Calculated properties

- YPSe3S(011) in P-1, outermost layer Se, subsurface S, from the bulk band edges: r²SCAN+rVV10 ionization potential 6.06 eV
- Y6OsI10(001) in P-1, outermost layer I, subsurface I and I, from the bulk band edges: r²SCAN+rVV10 ionization potential 4.21 eV
- Ba2ZnO2F2 in I4/mmm, (001) surface, ending in F over Ba, from the bulk band edges: r2SCAN ionization potential 2.19 eV
- lithium hydrogen selenite(001) in P212121, outermost layer O, subsurface Li, from the bulk band edges: HSE06 ionization potential 7.59 eV
- LiNbO3-type magnesium metastannate(11-20), outermost layer O, subsurface 2 O, from the bulk band edges: HSE06 ionization potential 9.04 eV
- FeP3O11(10-1) in C2/c, outermost layer O, subsurface O, from the bulk band edges: r²SCAN+U ionization potential 9.60 eV
- NiRe2O8 in C2/m, (001) surface, ending in O over Re, from the bulk band edges: r²SCAN+U+rVV10 ionization potential 8.81 eV
- SrYAgSe3(001) in Cmcm, outermost layer half a plane of SrAgSe, subsurface Se, from the bulk band edges: HSE06 ionization potential 5.24 eV
- BiMnO(AsO4) in P-1, (010)-oriented surface, outermost layer half a plane of O, subsurface half a plane of Bi, half a plane of Bi, half a plane of O and O, from the bulk band edges: r²SCAN+U ionization potential 4.66 eV
- PbIn2S4 in Pnma, (001) surface, ending in S over PbS, from the bulk band edges: HSE06 ionization potential 6.37 eV
- HgCdTe2 in P-4m2, (100) surface, ending in half a plane of HgTe over CdTe, from the bulk band edges: r²SCAN+rVV10 ionization potential 5.31 eV
- wurtzite beryllium oxide(21-30) in P63mc, outermost layer BeO, subsurface BeO, from the bulk band edges: r2SCAN ionization potential 7.64 eV
- Be2Si2As3P(11-1) in C2, outermost layer SiAs, subsurface BeAs, from the bulk band edges: r2SCAN ionization potential 5.46 eV
- GdY15O24(001) in C2, outermost layer YO2, subsurface O, 2 Y, O, YO2, YO3 and 2 Y, from the bulk band edges: r2SCAN ionization potential 5.21 eV
- Ba2CaCu2HgO6 in P4/mmm, (103) surface, ending in half a plane of CaHg over CuO, from the bulk band edges: r2SCAN ionization potential 3.28 eV
- orthorhombic barium metaniobate(010) in C2221, outermost layer 4 O, subsurface 2 O, from the bulk band edges: r2SCAN ionization potential 6.26 eV